Calculated properties

According to VASP (PBEsol with hybrid band edges), N-doped Cu2O (10^18.5 cm⁻³) grown at 750 °C with an anion share of 1 has a log₁₀(compensating charge density/cm⁻³) of 18.85. At the HSE06, with the vacuum from r2SCAN+rVV10 level, the (0001) surface of PbIBr in P-3m1 shows an ionization energy I from DFT-HSE06 of 6.89 eV and a HSE06 electron affinity of 3.74 eV. According to r2SCAN meta-GGA, La2GaAlO6 in R-3 has a volume per atom of 11.3 Å³/atom. At the r2SCAN+rVV10 level, Cr2BrCl4F in P1 shows an energy per unit area required to peel a layer from the bulk of 11.3 meV/Å² and an exfoliation energy without dispersion correction of 1.6 meV/Å². According to VASP (PBEsol with hybrid band edges), Be-doped BP (10^20.4 cm⁻³) grown at 1000 °C with an anion share of 0.6 has a log₁₀ of the free-hole density nh in cm⁻³ of 19.93, an acceptor depth of 0.0792 eV, a log₁₀(compensating charge density/cm⁻³) of 19.74 and a supersaturation of the dopant of 0.800 eV. At the r2SCAN meta-GGA level, Ag3RhCl6 in R3 shows a net magnetic moment μ of 0.00 μ_B/atom. According to band alignment in G0W0 (on r2SCAN's bands), the (11-20) surface of ScAlCO in P3m1 has a G0W0 ionization potential of 4.95 eV and a depth of the G0W0 conduction band minimum below the vacuum level at the most stable surface of 2.51 eV. At the HSE06+D3 level, Al3AsSe3 in Cm shows a volume per atom of 23.3 Å³/atom. According to HSE06 hybrid DFT, BaPd(BO3)2 in R-3 has a calculated minimum direct energy gap of 3.49 eV. According to PBEsol with the dimer method, ballistically displaced Cd in AlAs subjected to +0.5% strain has an activation energy Ea for return to the lattice site of 0.253 eV. At the r2SCAN meta-GGA level, SrZn2Si2O7 in Cmcm shows a formation energy per atom of -2.68 eV/atom. At the r2SCAN meta-GGA level, NiIn2 in R-3m shows a density ρ of 8.31 g/cm³, a decomposition energy (negative if stable) of 39 meV/atom, an atomization energy per atom of 3.31 eV/atom and a density of states at the Fermi energy of 0.32 per eV per atom.